DFT results

formula; space group; case; functional; remark; result
Pd₈Cu; I4/mmm; (110) slab, slab thickness = 17.3 Å; r2SCAN; -; E_vac − EF 5.1 eV
CaC2-type YC₂; -; (001) slab, slab thickness = 12.3 Å; MS0; doubtful: it includes the strain energy of another functional's geometry; surface energy 1.1 J m⁻²
YTaN2; Pnma; Bi substituting for Y, 1 in 8; HSE03; -; density of electronic states g(E) within roughly 0.4 eV on either side of the Fermi level 0.157 states/eV per atom
Li2SrTa2O7; I4/mmm; F substituting for O (5-fold site), 1 in 14; DD-RSH-CAM; doubtful; "net spin magnetisation per cell 0.000 Bohr magnetons; largest atomic spin magnetic moment 0.000 Bohr magnetons"